RPBE on r²SCAN geometries predicts that magnesium interstitial migration in iridium(IV) oxide (IrO$_{2}$) [P4$_{2}$/mnm] (remark: not checked against measurements; a structure wasn't relaxed in its final electronic state) has a solution energy at the highest saddle (against bulk Mg) of -0.26 eV.